PET-MAD-S 1.6 (machine-learned potential) predicts that AgSbTe2 (silver antimony ditelluride) (R-3m) has a Debye characteristic temperature from elastic data of 177.1 K. SevenNet-l3i5 (machine-learned potential) gives Ca2Ge4Se3S3 (P2/m) a compression modulus of 44 GPa.